DFT results

Compound  Symmetry  Case  Functional  Remark  Result
amorphous HfO2 on amorphous In2O3  -  Hf atom (bonded to 5 O at 1.90 to 2.17 Å; 3.1 Å from the defect's centre; 2.3 Å into the amorphous HfO2 from the interface) at an O vacancy with 2 La in place of 2 Hf beside it (charge 0; 1.6 Å into the amorphous HfO2 from the interface) in a stack  PBEsol ΔSCF on HSE06 geometries  atoms' shifts narrowly missed their lab check; one small model of the interface; includes a wider rearrangement of the stack; the frozen core made Hf's shifts 21% too large in test molecules  Hf 4f CLS vs. the same atom with the defect absent -0.26 eV; initial-state Hf 4f binding energy shift relative to the same atom in the defect-free structure -0.32 eV; final-state contribution to the Hf 4f core-level shift relative to the same atom without the defect 0.06 eV
o-Hf₀.₅Zr₀.₅O₂(100)/a-SiO₂ heterostructure  -  Hf atom (bonded to 6 O at 2.03 to 2.22 Å; 2.1 Å from the defect's centre; 6.4 Å into the orthorhombic Hf0.5Zr0.5O2 from the interface) at an O vacancy (charge 0; 5.9 Å into the orthorhombic Hf0.5Zr0.5O2 from the interface) in a stack  HSE06 ΔSCF  atoms' shifts narrowly missed their lab check; one small model of the interface; the alloy is an ordered stand-in; the frozen core made Hf's shifts 21% too large in test molecules  Hf 4f CLS vs. the same atom with the defect absent -0.67 eV
α-Al2O3  R-3c  Ca on Al's site next to Hf on Al's site, charge -2, atom: Hf with 6 O at 2.03 to 2.20 Å and 1 Al at 2.57 Å, part of the defect  r2SCAN ΔSCF  such values missed their lab check, which had only other elements; the frozen core may make Hf's shifts 10 to 20% too large  Hf 4f core-level binding energy shift relative to substitutional Hf on the Al site in charge state +1 -3.83 eV; initial-state contribution to the Hf 4f core-level shift relative to substitutional Hf on the Al site in charge state +1 -3.40 eV; final-state contribution to the Hf 4f core-level shift relative to Hf on the Al site in charge state +1 -0.43 eV
monoclinic HfO₂  -  Os substitutional on Hf, charge -2, atom: Hf with 7 O at 1.96 to 2.27 Å, 3.9 Å from the defect  PBEsol ΔSCF on r2SCAN geometries  such values missed their lab check, which had only other elements; the frozen core may make Hf's shifts 10 to 20% too large  EB(Hf 4f) − EB(Hf 4f, perfect crystal) -0.89 eV
rhombohedral LaAlO3  R-3c  Hf on Al's site next to Si on Al's site, charge +2, atom: Hf with 6 O at 2.01 to 2.06 Å, part of the defect  PBEsol ΔSCF on r2SCAN geometries  such values missed their lab check, which had only other elements; the frozen core may make Hf's shifts 10 to 20% too large  Hf 4f core-level binding energy shift relative to substitutional Hf on the Al site in charge state +1 0.20 eV
HfO₂ on SiO₂/Si(110)  -  Hf atom (bonded to 7 O at 1.99 to 2.38 Å; 1.9 Å from the defect's centre; 5.1 Å into the amorphous HfO2 from the SiO2/HfO2 interface nearest the channel's lower face) at an O vacancy (charge +2; 4.8 Å into the amorphous HfO2 from the SiO2/HfO2 interface nearest the channel's upper face) in a stack  r2SCAN ΔSCF on HSE06 geometries  atoms' shifts narrowly missed their lab check; one small model of the interface; includes a wider rearrangement of the stack; without the defect, a final state kept from drawing electrons into an empty level; a final state kept from drawing electrons into an empty level; the frozen core made Hf's shifts 21% too large in test molecules  Hf 4f CLS vs. the same atom with the defect absent 0.51 eV
a-HfO₂-coated a-Al₂O₃  -  Hf atom (bonded to 1 H at 1.99 Å and 6 O at 2.09 to 2.20 Å; bonded to the added H; 1.4 Å into the amorphous HfO2 from the interface) at an O vacancy with added H (charge -1; 0.3 Å into the amorphous HfO2 from the interface) in a stack  HSE06 ΔSCF  atoms' shifts narrowly missed their lab check; one small model of the interface; includes a wider rearrangement of the stack; the frozen core made Hf's shifts 21% too large in test molecules  Hf 4f CLS vs. the same atom with the defect absent -0.40 eV
a-HfO₂-coated WSe₂ monolayer  -  Hf atom (bonded to 7 O at 1.78 to 2.57 Å; 1.8 Å from the defect's centre; 2.4 Å into the amorphous HfO2 from the interface) at an O dangling bond (backed by one Hf) (charge -1; 1.0 Å into the amorphous HfO2 from the interface) in a stack  PBEsol ΔSCF on HSE06+D3(BJ) geometries  atoms' shifts narrowly missed their lab check; one small model of the interface; the frozen core made Hf's shifts 21% too large in test molecules  Hf 4f CLS vs. the same atom with the defect absent -1.18 eV; initial-state Hf 4f binding energy shift relative to the same atom in the defect-free structure -1.22 eV; final-state contribution to the Hf 4f core-level shift relative to the same atom without the defect 0.04 eV